When the (100) face of Ga5P3Sb2 [#44] (d_slab = 8.1 Å) is calculated with HSE06, the specific surface energy is 0.61 J m-2.
We ran BEEF-vdW on the (100) surface of TaB2 [I41/amd] (4.8 Å film) (remark: doubtful: it includes the strain energy of another functional's geometry) and found that its specific surface energy is 2.85 J m-2.
We ran AM05 on the (100) surface of InAl4P5 [I-4] (13.1 Å film) (remark: doubtful: it includes the strain energy of another functional's geometry) and found that its specific surface energy is 1.49 J m-2.
When the (111) surface of Ti6Sn2O [Fm-3m] (19.1 Å film) is calculated with BEEF-vdW (remark: doubtful: it includes the strain energy of another functional's geometry), the specific surface energy is 1.64 J m-2.
When the (110) surface of Fr2TlAlF6 [Fm-3m] (12.9 Å film) is calculated with r²SCAN, the specific surface energy is 0.30 J m-2.
We ran PBEsol on the (100) face of La2Ni2Ga [#15] (d_slab = 13.6 Å) and found that its specific surface energy is 1.02 J m-2.
We ran PBEsol on the (10-10) surface of Hf3IrAl3Si2 [P-62m] (11.3 Å film) and found that its specific surface energy is 1.72 J m-2.
When the (110) face of MoIr3Al2 [#123] (d_slab = 6.1 Å) is calculated with MACE-MPA-0 (machine-learned potential), the specific surface energy is 2.46 J m-2.
We ran r²SCAN+SOC on the (110) face of AuBi [#225] (d_slab = 18.6 Å) and found that its specific surface energy is 0.54 J m-2.
When the (001) face of Pd8Ga2Ge [#71] (d_slab = 11.4 Å) is calculated with HSE06 (remark: doubtful: it includes the strain energy of another functional's geometry), the specific surface energy is 1.45 J m-2.
We ran LDA on the (001) face of MnAu2Ag6 [#12] (d_slab = 12.1 Å) (remark: doubtful: it includes the strain energy of another functional's geometry) and found that its specific surface energy is 1.28 J m-2.
We ran LDA on the (100) face of FeRhNi2 [#139] (d_slab = 8.9 Å) (remark: doubtful: it includes the strain energy of another functional's geometry) and found that its specific surface energy is 2.82 J m-2.
We ran optB88-vdW on the (0001) face of Pd3AuSb8 [#148] (d_slab = 3.8 Å) (remark: doubtful: it includes the strain energy of another functional's geometry) and found that its specific surface energy is 0.52 J m-2.
When the (100) face of titanium monosulfide (TiS) [#109] (d_slab = 11.2 Å) is calculated with rev-vdW-DF2 (remark: doubtful: it includes the strain energy of another functional's geometry), the specific surface energy is 2.12 J m-2.
We ran PBEsol on the (100) surface of CeCoSb2 [P4/nmm] (6.5 Å film) and found that its specific surface energy is 1.11 J m-2.
We ran r²SCAN on the (110) face of W2IrPt [#123] (d_slab = 3.9 Å) and found that its specific surface energy is 3.01 J m-2.
We ran PET-OMat-S (machine-learned potential) on the (110) face of Hf2MnIn [#123] (d_slab = 8.9 Å) and found that its specific surface energy is 1.52 J m-2.
When the (100) face of BaCu2GaS4 [#121] (d_slab = 15.8 Å) is calculated with r²SCAN (remark: doubtful: the cell's symmetry or starting geometry may have kept it from a lower structure), the specific surface energy is 0.37 J m-2.
When the (110) surface of Ta5Cu [C2/m] (6.4 Å film) is calculated with HSE12s (remark: doubtful: it includes the strain energy of another functional's geometry), the specific surface energy is 2.82 J m-2.
When the (110) face of Fe5CoPt4 [#47] (d_slab = 6.5 Å) is calculated with PBEsol, the specific surface energy is 2.15 J m-2.
When the (11-20) surface of rock-salt SnTe [Fm-3m] (17.8 Å film) is calculated with CHGNet 0.3.0 (machine-learned potential), the specific surface energy is 0.10 J m-2.
When the (11-20) face of YScCu2O4 [#164] (d_slab = 8.4 Å) is calculated with r²SCAN, the specific surface energy is 1.05 J m-2.
We ran HSE06 on the (11-20) face of PtPd2Au [#12] (d_slab = 5.6 Å) (remark: doubtful: it includes the strain energy of another functional's geometry) and found that its specific surface energy is 1.56 J m-2.
We ran PET-OMat-S (machine-learned potential) on the (001) face of PbTe2 [#205] (d_slab = 3.8 Å) and found that its specific surface energy is 0.28 J m-2.